Calculated properties

1. Cs2ReO2Cl4 (I4/mmm): r2SCAN+rVV10 shifted to the HSE06 gap calculated onset above band gap 0.08 eV, onset of direct absorption at 10 per μm 2.54 eV, direct absorption at 589 nm 0.00 per μm, efficiency of an ideal solar cell 0.5 μm thick by direct absorption 4.6 %
2. Tl2CdFeF6 (Immm): r2SCAN+U electron density of states mass 0.59 m_e, effective density of conduction states at 300 K 1.1e+19 per cm³, distance to the next conduction band of its spin 0.17 eV, hole density of states mass 22 m_e, effective density of valence states at 300 K 2.6e+21 per cm³, distance to the next valence band of its spin 1.50 eV
3. Ba4AsI2Cl (P2/m, #10): r2SCAN+rVV10 states at Fermi level with spin-orbit coupling 0.46 per eV per atom
4. Mg17IrAl11 (Cm, #8): r2SCAN formation energy -0.09 eV/atom